PBEsol predicts that the Mg-Ru-Ga compound Mg₂RuGa₃ (R3̄m) has a single-crystal elastic constant C33 of 243.6 GPa, a single-crystal elastic constant C44 of 74.81 GPa, a VRH Poisson's ratio of 0.251, an aggregate compressional wave velocity V_P of 5.508 km/s, a polycrystalline shear wave velocity of 3.176 km/s and a Debye temperature Θ_D from the average sound velocity of 414.2 K.
PBEsol gives VWN (vanadium tungsten nitride) (P31m) a single-crystal elastic constant C33 of 445.7 GPa, a single-crystal elastic constant C44 of 182.6 GPa, a VRH Poisson's ratio of 0.288, an aggregate compressional wave velocity V_P of 6.570 km/s, a polycrystalline shear wave velocity of 3.583 km/s and a Debye temperature Θ_D from the average sound velocity of 532.2 K.
HSE06 predicts that Au4SiP (R-3m) has a single-crystal elastic constant C33 of 162.1 GPa, a single-crystal elastic constant C44 of 28.58 GPa, a VRH Poisson's ratio of 0.391, an aggregate compressional wave velocity V_P of 3.503 km/s, a polycrystalline shear wave velocity of 1.482 km/s and a Debye temperature Θ_D from the average sound velocity of 189.6 K.
PBEsol predicts that the Ta-Pt-Al compound Ta₂PtAl₃ (P6₃/mmc) has a single-crystal elastic constant C33 of 372.0 GPa, a single-crystal elastic constant C44 of 111.6 GPa, a VRH Poisson's ratio of 0.249, an aggregate compressional wave velocity V_P of 5.445 km/s, a polycrystalline shear wave velocity of 3.149 km/s and a Debye temperature Θ_D from the average sound velocity of 419.6 K.
PBEsol predicts that Li₂AgSbS₄ (I4̄2m) has a single-crystal elastic constant C33 of 42.00 GPa, a single-crystal elastic constant C44 of 16.20 GPa, a VRH Poisson's ratio of 0.348, an aggregate compressional wave velocity V_P of 3.974 km/s, a polycrystalline shear wave velocity of 1.918 km/s and a Debye temperature Θ_D from the average sound velocity of 230.0 K.
PBEsol gives Pt3Pd2 (P-3m1) a single-crystal elastic constant C33 of 362.4 GPa, a single-crystal elastic constant C44 of 43.01 GPa, a VRH Poisson's ratio of 0.379, an aggregate compressional wave velocity V_P of 4.388 km/s, a polycrystalline shear wave velocity of 1.935 km/s and a Debye temperature Θ_D from the average sound velocity of 264.7 K.
N12 predicts that RbK₂LaBr₆ (rubidium potassium lanthanum bromide) (R3) has a single-crystal elastic constant C33 of 13.18 GPa, a single-crystal elastic constant C44 of 5.16 GPa, a VRH Poisson's ratio of 0.324, an aggregate compressional wave velocity V_P of 2.313 km/s, a polycrystalline shear wave velocity of 1.180 km/s and a Debye temperature Θ_D from the average sound velocity of 113.0 K.
PBEsol gives Ba₂CuZnO₄ (barium copper zinc oxide) (P4/mmm) a single-crystal elastic constant C33 of 106.3 GPa, a single-crystal elastic constant C44 of 11.77 GPa, a VRH Poisson's ratio of 0.342, an aggregate compressional wave velocity V_P of 4.366 km/s, a polycrystalline shear wave velocity of 2.139 km/s and a Debye temperature Θ_D from the average sound velocity of 277.9 K.